[r2SCAN+rVV10] Ba2IrZnN [P4/mmm]: ħω_p = 4.32 eV, vF,rms = 6.36 ×10⁵ m/s, λ × ρ0 = 17.6 ×10⁻¹⁶ Ω m², minimum unscreened plasma frequency = 4.21 eV, largest principal plasma frequency = 4.53 eV, ρ × λ (best axis) = 16.3 ×10⁻¹⁶ Ω m²
[DFT-r2SCAN] Pd12In3Bi [P4/mmm]: ħω_p = 3.52 eV, vF,rms = 3.42 ×10⁵ m/s, λ × ρ0 = 16.7 ×10⁻¹⁶ Ω m², minimum unscreened plasma frequency = 2.97 eV, largest principal plasma frequency = 3.76 eV, ρ × λ (best axis) = 15.4 ×10⁻¹⁶ Ω m²
[DFT-r2SCAN] Cu2Zn7Ga2 [#12]: ħω_p = 6.99 eV, vF,rms = 10.4 ×10⁵ m/s, λ × ρ0 = 11.2 ×10⁻¹⁶ Ω m², minimum unscreened plasma frequency = 6.11 eV, largest principal plasma frequency = 7.70 eV, ρ × λ (best axis) = 9.35 ×10⁻¹⁶ Ω m²
[DFT-r2SCAN] PtZn2Ga [#12]: ħω_p = 5.71 eV, vF,rms = 9.26 ×10⁵ m/s, λ × ρ0 = 14.8 ×10⁻¹⁶ Ω m², minimum unscreened plasma frequency = 4.48 eV, largest principal plasma frequency = 6.61 eV, ρ × λ (best axis) = 11.5 ×10⁻¹⁶ Ω m²
[DFT-r2SCAN] Y4CoIn3 [#123]: ħω_p = 3.45 eV, vF,rms = 5.64 ×10⁵ m/s, λ × ρ0 = 25.8 ×10⁻¹⁶ Ω m², minimum unscreened plasma frequency = 1.74 eV, largest principal plasma frequency = 4.05 eV, ρ × λ (best axis) = 19.4 ×10⁻¹⁶ Ω m²
[DFT-r2SCAN] MgZrZn2 [#123]: ħω_p = 5.08 eV, vF,rms = 5.97 ×10⁵ m/s, λ × ρ0 = 12.1 ×10⁻¹⁶ Ω m², minimum unscreened plasma frequency = 4.64 eV, largest principal plasma frequency = 5.29 eV, ρ × λ (best axis) = 11.1 ×10⁻¹⁶ Ω m²
[DFT-r2SCAN] HoPd2Si2 [#139]: ħω_p = 5.63 eV, vF,rms = 7.02 ×10⁵ m/s, λ × ρ0 = 11.1 ×10⁻¹⁶ Ω m², minimum unscreened plasma frequency = 4.79 eV, largest principal plasma frequency = 7.00 eV, ρ × λ (best axis) = 7.60 ×10⁻¹⁶ Ω m²
[DFT-r2SCAN] ScW2Fe9 [R-3m]: ħω_p = 2.89 eV, vF,rms = 2.83 ×10⁵ m/s, λ × ρ0 = 17.9 ×10⁻¹⁶ Ω m², minimum unscreened plasma frequency = 2.87 eV, largest principal plasma frequency = 2.93 eV, ρ × λ (best axis) = 17.6 ×10⁻¹⁶ Ω m²
[r2SCAN+rVV10] La2RhTe [#166]: ħω_p = 3.62 eV, vF,rms = 4.98 ×10⁵ m/s, λ × ρ0 = 19.2 ×10⁻¹⁶ Ω m², minimum unscreened plasma frequency = 3.51 eV, largest principal plasma frequency = 3.82 eV, ρ × λ (best axis) = 16.1 ×10⁻¹⁶ Ω m²
[r2SCAN+rVV10] LaBi2Cu2O4S2 [#139]: ħω_p = 1.66 eV, vF,rms = 2.19 ×10⁵ m/s, λ × ρ0 = 40.7 ×10⁻¹⁶ Ω m², minimum unscreened plasma frequency = 0.19 eV, largest principal plasma frequency = 2.03 eV, ρ × λ (best axis) = 27.3 ×10⁻¹⁶ Ω m²
[DFT-r2SCAN] VNiPt2 [Pmmn]: ħω_p = 3.57 eV, vF,rms = 3.30 ×10⁵ m/s, λ × ρ0 = 13.8 ×10⁻¹⁶ Ω m², minimum unscreened plasma frequency = 2.66 eV, largest principal plasma frequency = 4.24 eV, ρ × λ (best axis) = 9.79 ×10⁻¹⁶ Ω m²
[DFT-r2SCAN] Ni3Ge2 [#166]: ħω_p = 2.67 eV, vF,rms = 2.43 ×10⁵ m/s, λ × ρ0 = 18.3 ×10⁻¹⁶ Ω m², minimum unscreened plasma frequency = 2.49 eV, largest principal plasma frequency = 3.00 eV, ρ × λ (best axis) = 15.1 ×10⁻¹⁶ Ω m²